Within rSCAN, rhombohedral Hf$_{2}$IrNi$_{3}$ (space group R-3m) is found to have a density of states within about 0.2 eV of the Fermi level of 0.726 states/eV per atom. Within PET-OMat-S (machine-learned potential), orthorhombic CaAu$_{2}$GeS$_{4}$ (space group I222) (constrained to the CaAg$_{2}$GeS$_{4}$ lattice) (remark: without LO-TO splitting) is found to have a highest zone-center phonon frequency of 355 cm⁻¹. Within rev-vdW-DF2, tetragonal Pd$_{8}$Te (space group I4/mmm) (+2% [001] uniaxial strain) is found to have a density of states within about 0.2 eV of the Fermi level of 1.047 states/eV per atom. Within DFT-LDA, orthorhombic Zr$_{2}$CoIr$_{3}$In$_{2}$ (space group C222) (+2% biaxial strain parallel to (010)) is found to have a density of states within about 0.2 eV of the Fermi level of 0.450 states/eV per atom.